{"formula": "Hf2ReS3Se3", "case": "two-dimensional structure", "xc": "SCAN", "remark": "doubtful: it includes the strain energy of another functional's geometry", "enthalpy of mixing from the two-dimensional end members HfSSe and ReSSe of the same structure type [meV/atom]": -26.34}